rock-salt TiN (space group Fm-3m), (001) surface, 10.6 Å film by PET-OMAD-S (machine-learned potential) -> surface energy σ 1.38 J m⁻²
SrAl₂Si₂ (strontium aluminum silicide) (space group P3̄m1, no. 164), (112̄0) surface plane, d_slab = 4.2 Å by DFT-PBEsol -> conduction band minimum below the vacuum level 3.42 eV
ordered Ga₀.₂₅Al₀.₇₅N (space group P3m1, no. 156), (112̄0) surface plane, d_slab = 4.7 Å by DFT-PBEsol -> surface energy σ 2.35 J m⁻²
CaMgSi (calcium magnesium silicide) (space group P6̄m2, no. 187), (112̄0) surface plane, d_slab = 11.4 Å by DFT-PBEsol -> density of states within about 0.2 eV of the Fermi energy 0.565 states/eV per atom